amorphous HfO2 surface bearing 6.7 OH groups per nm², reaction C5H13O3Si* + H2O → C5H14O3Si + OH* at a full inhibitor layer of trimethoxy(propyl)silane (bound by Si(nPr)(OMe)3 + H* → SiC5H13O2* + CH4O; 2.5 per nm²), supercell area of 1.19 nm²
functional: r2SCAN+rVV10
remark: one patch of a glass that a learned potential made
ZPE correction to ETS (reference: separated reactants): 0.03 eV

compacted SiO2 glass, reaction Si-O + H2O → Si-OH + H-O of one molecule with one Si-O bond, scission of a representative 1.61 Å bond, with 4 O around the attacked silicon and 2 Si subtending 143° at the leaving oxygen
functional: r2SCAN+rVV10
remark: the glass is a bond-switching model
zero-point vibrational energy (ZPVE) correction to the saddle-point energy relative to the free molecule and the gas-free glass: 0.04 eV
ZPE-corrected minus uncorrected reaction energy (both measured from the free gas and the empty glass): 0.11 eV

hydrogenated amorphous silicon, with 10% H (modelled as H12Si108), reaction Si-Si + H2O → Si-OH + H-Si of one molecule with one Si-Si bond, at one 2.37 Å bond picked as typical, with the attacked Si bonded to 4 Si, and the leaving Si to 4 Si at angles of 90°, 96° and 116° to the bond
functional: r2SCAN+rVV10
remark: a learned potential made the glass; some cells of the glass have a lower form; the highest of 2 saddles; a higher saddle may lie on the way
zero-point vibrational energy (ZPVE) correction to the saddle-point energy relative to the free molecule and the gas-free glass: 0.04 eV

sp²-bonded amorphous phase of BN, reaction B-N + NH3 → B-NH2 + H-N of one molecule with one B-N bond, attack on the B of one BN3 unit, at a 1.51 Å bond selected for a low-lying TS and product, leaving N shared by 3 B at 105° and 135° to that bond
functional: r2SCAN+rVV10
remark: the glass is a bond-switching model; the highest of 2 saddles
zero-point vibrational energy (ZPVE) correction to the saddle-point energy relative to the free molecule and the gas-free glass: 0.05 eV

phosphosilicate glass (PSG) with P:Si = 1:8 (Si32P4O74 model), reaction Si-O + HF → Si-F + H-O of one molecule with one Si-O bond, scission of a representative 1.61 Å bond, with 4 O around the attacked silicon and 2 Si subtending 162° at the leaving oxygen
functional: r2SCAN+rVV10
remark: the glass is a bond-switching model; rough, as the saddle's unstable mode wasn't resolved; a higher saddle may lie on the way
zero-point vibrational energy (ZPVE) correction to the saddle-point energy relative to the free molecule and the gas-free glass: 0.07 eV

SiBCN glass (H atomic fraction 8%, model stoichiometry Si28B24N54C8H10), reaction Si-N + HF → Si-F + H-N of one molecule with one Si-N bond, one reaction site chosen for its low-lying saddle point, scissile bond 1.8 Å, target Si with a first shell of 3 N and 1 C, leaving N shared by 3 Si at 100° and 107° to the scissile bond
functional: r2SCAN+rVV10
remark: the glass is a bond-switching model; this glass's gap and easiest reactions may be those of defects; the attacked bond doesn't fully break
zero-point vibrational energy (ZPVE) correction to the saddle-point energy relative to the free molecule and the gas-free glass: 0.04 eV
ZPE-corrected minus uncorrected reaction energy (both measured from the free gas and the empty glass): 0.13 eV

SiOCN glass (H atomic fraction 11%, model stoichiometry Si40O40N18C10H14), reaction Si-N + HCl → Si-Cl + H-N of one molecule with one Si-N bond, one bond picked for low TS energy, r = 1.72 Å, attacked Si coordination: 1 O + 3 N, leaving N coordination: 1 H + 2 Si (116°, 116° to the bond)
functional: r2SCAN+rVV10
remark: the glass is a bond-switching model; the highest of 2 saddles; the attacked bond doesn't fully break
zero-point vibrational energy (ZPVE) correction to the saddle-point energy relative to the free molecule and the gas-free glass: 0.03 eV

hydrogenated amorphous SiCN with 39 atomic percent hydrogen (simulated as Si36N22C28H54), reaction Si-CH3 + HCl → Si-Cl + CH4 of one molecule with one Si-CH3 bond, for one 1.87 Å Si–C bond selected for low transition-state energy, attacked Si coordinated by 1 N and 3 C, leaving C by 3 H and 1 Si, at 111°, 111° and 112° to the breaking bond
functional: r2SCAN+rVV10
remark: the glass is a bond-switching model; the highest of 2 saddles; a higher saddle may lie on the way
zero-point vibrational energy (ZPVE) correction to the saddle-point energy relative to the free molecule and the gas-free glass: -0.01 eV

organosilicate glass (SiCOH) with 25% of its bridges as Si-CH2-Si (Si32C16O48H32 model), reaction Si-O + HCl → Si-Cl + H-O of one molecule with one Si-O bond, one representative site, d(Si–O) = 1.62 Å, ∠Si–O–Si = 142°, attacked Si bound to 3 O + 1 C, leaving O to 2 Si
functional: r2SCAN+rVV10
remark: the glass is a bond-switching model; the highest of 2 saddles; rough, as the saddle's unstable mode wasn't resolved; the attacked bond doesn't fully break; a higher saddle may lie on the way
zero-point vibrational energy (ZPVE) correction to the saddle-point energy relative to the free molecule and the gas-free glass: 0.13 eV

non-crystalline InGaZnO4, reaction Ga-O + H2 → Ga-H + H-O of one molecule with one Ga-O bond, at one 2.11 Å bond picked as typical, with the attacked Ga bonded to 5 O, and the leaving O to 1 Zn, 2 In and 1 Ga at angles of 98°, 110° and 139° to the bond
functional: r2SCAN+rVV10
remark: a learned potential made the glass; other bonds change too; reducing the cations instead may be far more favourable
zero-point vibrational energy (ZPVE) correction to the saddle-point energy relative to the free molecule and the gas-free glass: 0.21 eV
ZPE-corrected minus uncorrected reaction energy (both measured from the free gas and the empty glass): 0.22 eV

BPSG dielectric containing three boron and two phosphorus atoms per 14 silicon atoms (represented by Si28B6P4O75), reaction B-O + HCl → B-Cl + H-O of one molecule with one B-O bond, attack on B in one BO3 unit, breaking a representative 1.35 Å bond to the O that bridges 1 B and 1 Si at 142°
functional: r2SCAN+rVV10
remark: the glass is a bond-switching model; the highest of 2 saddles
zero-point vibrational energy (ZPVE) correction to the saddle-point energy relative to the free molecule and the gas-free glass: 0.04 eV

non-crystalline Si2N2O, reaction Si-O + HBr → Si-Br + H-O of one molecule with one Si-O bond, one representative site, d(Si–O) = 1.6 Å, ∠Si–O–Si = 145°, attacked Si bound to 3 O + 1 N, leaving O to 2 Si
functional: r2SCAN+rVV10
remark: a learned potential made the glass; other bonds change too; the attacked bond doesn't fully break
zero-point vibrational energy (ZPVE) correction to the saddle-point energy relative to the free molecule and the gas-free glass: 0.15 eV
ZPE-corrected minus uncorrected reaction energy (both measured from the free gas and the empty glass): 0.16 eV

amorphous SiO_x network with stoichiometry x = 1.75 (represented by Si40O70), reaction Si-O + H2O → Si-OH + H-O of one molecule with one Si-O bond, scission of a representative 1.63 Å bond, with 4 O around the attacked silicon and 2 Si subtending 139° at the leaving oxygen
functional: r2SCAN+rVV10
remark: the glass is a bond-switching model; the highest of 2 saddles; rough, as the saddle's unstable mode wasn't resolved; a higher saddle may lie on the way
zero-point vibrational energy (ZPVE) correction to the saddle-point energy relative to the free molecule and the gas-free glass: 0.09 eV

amorphous SiOₓ with x = 1.5 (modelled as Si44O66), reaction Si-O + H2O → Si-OH + H-O of one molecule with one Si-O bond, at one 1.64 Å bond picked as typical, with the attacked Si bonded to 4 O, and the leaving O to 2 Si at an angle of 124° to the bond
functional: r2SCAN+rVV10
remark: the glass is a bond-switching model; the highest of 2 saddles; a higher saddle may lie on the way
zero-point vibrational energy (ZPVE) correction to the saddle-point energy relative to the free molecule and the gas-free glass: -0.01 eV

Si-rich a-SiN:H with 13 at.% H (Si52N56H16 model), reaction Si-H + HF → Si-F + H2 of one molecule with one Si-H bond, one site selected for low TS energy, d(Si–H) = 1.47 Å, attacked Si with 1 H and 3 N neighbors, leaving H with 1 Si
functional: r2SCAN+rVV10
remark: the glass is a bond-switching model; the highest of 2 saddles; the H passes by way of another atom
zero-point vibrational energy (ZPVE) correction to the saddle-point energy relative to the free molecule and the gas-free glass: 0.05 eV

amorphous SiO2 with one OH group to six Si (modelled as Si36O75H6), reaction Si-O + HCl → Si-Cl + H-O of one molecule with one Si-O bond, at one 1.61 Å bond picked for a low transition state, with the attacked Si bonded to 4 O, and the leaving O to 2 Si at an angle of 140° to the bond
functional: r2SCAN+rVV10
remark: the glass is a bond-switching model; the highest of 2 saddles; rough, as the saddle's unstable mode wasn't resolved; a higher saddle may lie on the way
zero-point vibrational energy (ZPVE) correction to the saddle-point energy relative to the free molecule and the gas-free glass: 0.12 eV

Ge(100)-(2×1), with one Cl on each dimer atom, etch step (*Ge)GeCl3 + Cl(g) → *Ge• + GeCl4(g) (Cl• breaking the last Ge-Ge back bond; once the site has reacted with 2 Cl2), 1.28 nm² cell
functional: r2SCAN+rVV10
remark: includes the strain of a crowded layer; without the halogen atom's spin-orbit coupling
change in zero-point energy from the separated reactants to the transition state: 0.01 eV
change in zero-point energy on adsorption, before reaction: 0.01 eV
ZPE correction to the reaction energy (separated reactants → separated products): 0.02 eV

Si40C44H60 model of a-SiC:H at 42 at% H, reaction Si-Si + H2 → Si-H + H-Si of one molecule with one Si-Si bond, at one 2.49 Å bond picked for a low product, with the attacked Si bonded to 3 C and 1 Si, and the leaving Si to 1 H, 2 C and 1 Si at angles of 96°, 107° and 119° to the bond
functional: r2SCAN+rVV10
remark: the glass is a bond-switching model; other bonds change too
zero-point vibrational energy (ZPVE) correction to the saddle-point energy relative to the free molecule and the gas-free glass: 0.13 eV

non-crystalline MgSiO3, reaction Si-O + NH3 → Si-NH2 + H-O of one molecule with one Si-O bond, for one 1.65 Å Si–O bond chosen for a low-energy transition state, attacked Si bonded to 4 O, leaving O bonded to 1 Si and 2 Mg at 93° and 113° to that bond
functional: r2SCAN+rVV10
remark: a learned potential made the glass; other bonds change too; the highest of 2 saddles; rough, as the saddle's unstable mode wasn't resolved
zero-point vibrational energy (ZPVE) correction to the saddle-point energy relative to the free molecule and the gas-free glass: 0.11 eV

porous OSG (SiCOH) with CH3/Si = 2/3 (Si27C18O45H54 cell), reaction Si-O + HBr → Si-Br + H-O of one molecule with one Si-O bond, one site picked for a low-lying TS, d(Si–O) = 1.64 Å, ∠Si–O–Si = 133°, attacked Si bound to 3 O + 1 C, leaving O to 2 Si
functional: r2SCAN+rVV10
remark: the glass is a bond-switching model; rough, as the saddle's unstable mode wasn't resolved
zero-point vibrational energy (ZPVE) correction to the saddle-point energy relative to the free molecule and the gas-free glass: 0.11 eV

non-crystalline ZrO2, reaction Zr-O + H2 → Zr-H + H-O of one molecule with one Zr-O bond, one bond chosen as representative, 2.13 Å long, coordination 6 O at the attacked Zr and 3 Zr at the leaving O, angles to the bond at that O 110° and 143°
functional: r2SCAN+rVV10
remark: a learned potential made the glass; other bonds change too; the attacked bond doesn't fully break
zero-point vibrational energy (ZPVE) correction to the saddle-point energy relative to the free molecule and the gas-free glass: 0.16 eV
ZPE-corrected minus uncorrected reaction energy (both measured from the free gas and the empty glass): 0.28 eV

OSG (SiCOH) with one methyl group per Si atom (modeled as Si22C22O33H66), reaction Si-O + H2O → Si-OH + H-O of one molecule with one Si-O bond, one representative site, d(Si–O) = 1.63 Å, ∠Si–O–Si = 148°, attacked Si bound to 3 O + 1 C, leaving O to 2 Si
functional: r2SCAN+rVV10
remark: the glass is a bond-switching model; rough, as the saddle's unstable mode wasn't resolved
zero-point vibrational energy (ZPVE) correction to the saddle-point energy relative to the free molecule and the gas-free glass: 0.02 eV

Si44N62H26 supercell representing amorphous SiN:H with 20 at% H, reaction Si-H + H2 → Si-H + H2 of one molecule with one Si-H bond, one site selected as typical, initial bond length 1.45 Å, attacked Si linked to 1 H and 3 N, leaving-group H to 1 Si
functional: r2SCAN+rVV10
remark: the glass is a bond-switching model; a higher saddle may lie on the way
zero-point vibrational energy (ZPVE) correction to the saddle-point energy relative to the free molecule and the gas-free glass: 0.16 eV

Si(111) whose top-layer Si atoms each carry one Cl, etch step (*Si)3SiCl + Cl(g) → (*Si)2SiCl2 + *Si• (Cl• breaking the Si-Si back bond), cell area 1.15 nm²
functional: r2SCAN+rVV10
remark: its electronic state is in doubt; the etchant has already bound at the start; the saddle may be that of another motion; without the halogen atom's spin-orbit coupling
change in zero-point energy from the separated reactants to the transition state: 0.01 eV

pristine Ru(0001), reaction C6H15O3Si* + H2 → Si(nPr)(OMe)3 + H* at a full inhibitor layer of trimethoxy(propyl)silane (bound by Si(nPr)(OMe)3 → SiC6H15O3* + ½ H2; 1.9 per nm²), supercell area of 1.57 nm²
functional: r2SCAN+rVV10
remark: the reference surface relaxed to a lower form
ZPE correction to ETS (reference: separated reactants): 0.06 eV

amorphous Si42C10O64 cell representing H-free SiOC with 9 at.% C, reaction Si-O + H2 → Si-H + H-O of one molecule with one Si-O bond, scission of a representative 1.61 Å bond, with 4 O around the attacked silicon and 2 Si subtending 129° at the leaving oxygen
functional: r2SCAN+rVV10
remark: the glass is a bond-switching model; the attacked bond doesn't fully break
zero-point vibrational energy (ZPVE) correction to the saddle-point energy relative to the free molecule and the gas-free glass: 0.13 eV
ZPE-corrected minus uncorrected reaction energy (both measured from the free gas and the empty glass): 0.26 eV

non-crystalline Al2O3, reaction Al-O + CH3OH → Al-OCH3 + H-O of one molecule with one Al-O bond, local geometry of one bond selected for a low transition state: length 1.73 Å, Al–O–Al angles involving it 127° and 134°, 4 O nearest neighbours at the attacked Al, 3 Al at the leaving O
functional: r2SCAN+rVV10
remark: a learned potential made the glass; other bonds change too; the attacked bond doesn't fully break; includes a lasting rearrangement of the glass
zero-point vibrational energy (ZPVE) correction to the saddle-point energy relative to the free molecule and the gas-free glass: 0.04 eV
ZPE-corrected minus uncorrected reaction energy (both measured from the free gas and the empty glass): 0.14 eV

4H-SiC(000-1) with single-bilayer steps and hydrogen passivation everywhere but the reaction site, reaction SiCl4(g) → SiCl3* + Cl* (dissociative adsorption) at two neighbouring atoms of a step's edge (bare Si and bare Si), surface supercell of 2.62 nm²
functional: r2SCAN+rVV10
remark: a structure isn't fully relaxed; its electronic state is in doubt
ZPE contribution to the saddle-point energy relative to the separated reactants: -0.01 eV
zero-point vibrational contribution to ΔE_ads in the pre-reaction state: 0.01 eV
ΔZPE of reaction (separated reactants → product): 0.05 eV

non-crystalline LaAlO3, reaction La-O + H2O → La-OH + H-O of one molecule with one La-O bond, for one 2.5 Å bond chosen for a low-energy transition state, attacked La bonded to 6 O, leaving O bonded to 1 Al and 3 La at 91°, 111° and 141° to that bond
functional: r2SCAN+rVV10
remark: a learned potential made the glass; other bonds change too; the attacked bond doesn't fully break
zero-point vibrational energy (ZPVE) correction to the saddle-point energy relative to the free molecule and the gas-free glass: 0.00 eV
ZPE-corrected minus uncorrected reaction energy (both measured from the free gas and the empty glass): 0.09 eV

Cu2O(100) with 5.6 bridging OH per nm² (a model of copper's native oxide), reaction C2H3O2* + H2 → AcOH + H* at a full inhibitor layer of acetic acid (bound by AcOH + OH* → C2H3O2* + H2O; 5.6 per nm²), 1.43 nm² cell
functional: r2SCAN+rVV10
remark: the reference surface relaxed to a lower form
ZPE correction to ETS (reference: separated reactants): 0.12 eV